First-principles data

Crystal & Symmetry & Case & Method & Remark & Hf-177 isotropic HFCC [MHz] & ¹⁷⁷Hf anisotropic hyperfine parameter b (A∥ = a + 2b) [MHz] \\
\hline
monoclinic HfO2 & P21/c & F on O's site next to S on O's site, charge 0, spin 1/2, on the O site with 3 Hf at a mean 2.08 Å and the O site with 3 Hf at a mean 2.08 Å, about C1 symmetry, nucleus: Hf with 7 O at 2.05 to 2.26 Å, 3.17 Å from the atom with the most spin & PBEsol on HSE06 geometries & hardly checked against measurements for such a metal; this charge is never the stable one; the orbital term is left out, and may be large; the isotropic part lacks core polarization & -10.5 & 4.70 \\
ordered Hf$_{0.5}$Zr$_{0.5}$O$_2$ & Pc & $\mathrm{La_{Hf}}$–$\mathrm{C_{O}}$ pair, polar orthorhombic phase, Hf and Zr in alternate (001) planes, charge 0, spin 1/2, on the O site with 2 Hf and 2 Zr at a mean 2.19 Å, about C1 symmetry, nucleus: Hf with 6 O at 2.00 to 2.30 Å and 1 C at 2.17 Å, 2.17 Å from the atom with the most spin & r2SCAN on HSE06 geometries & this charge is never the stable one; the isotropic part lacks core polarization & 0.16 & 1.97 \\